Calculations on a free-standing (100) film of 6 cation layers cut from non-polar orthorhombic (Pbcn) HfO2 (indexed on a 4.9 × 5.7 × 5.2 Å cell, in-plane lattice relaxed, with areas as cut, bare) with one-shot HSE06 on r²SCAN+rVV10 orbitals and geometries (remark: not checked against measurements) yield a specific surface energy (mean of both faces) of 1.86 J m-2, a relative energy ΔE referenced to monoclinic P21/c bulk of 640.2 meV per cation and a polymorph energy of the bulk from which the slab was cut, measured from the monoclinic (P21/c) bulk of 65.4 meV per cation.

With one-shot HSE06 on r²SCAN+rVV10 orbitals and geometries, we obtain for a freestanding Hf0.5Zr0.5O2 membrane with (100) faces and 5 cation layers, derived from the antipolar orthorhombic Pbca polymorph (Miller indices referred to a 10.0 × 5.2 × 5.1 Å cell, alternating Hf and Zr planes, clean surface) (remark: not checked against measurements) a specific surface energy (mean of both faces) of 1.93 J m-2, a relative energy ΔE referenced to monoclinic P21/c bulk of 692.4 meV per cation and a polymorph energy of the bulk from which the slab was cut, measured from the monoclinic (P21/c) bulk of 54.8 meV per cation.

Calculations on a free-standing (001) slab of monoclinic (P21/c) ZrO2 with 6 cation layers (with 1 × (3 O → 2 N) substitution on each surface per 27 Å² cell) with HSE06 on r²SCAN+rVV10 geometries (remark: not checked against measurements) yield a specific surface energy (mean of both faces, relative to the crystal and free NH3 and H2O at 0 K) of 4.45 J m-2, an excess energy over the bulk monoclinic (P21/c) polymorph and free NH3 and H2O molecules at 0 K of 1241.3 meV per cation, an oxygen-to-nitrogen exchange reaction energy of the bare film with NH3, evolving H2O, per 3 O replaced by 2 N (negative when favoured) of 4.975 eV, a magnitude of the vacuum-level offset between the two faces of 0.00 eV and an ionization energy shift with respect to the bare film (referenced to the bulk band edge, average of both faces) of 0.29 eV.